DFT results

formula; symmetry; system; method; longest Se bond length in the first coordination shell [Å]; ε⊥ (normal to the (001) plane) [%]
SnGeSe2; Pmc21, no. 26; biaxial ε∥ = +1.5%, (001) plane; rev-vdW-DF2; 2.832; -0.657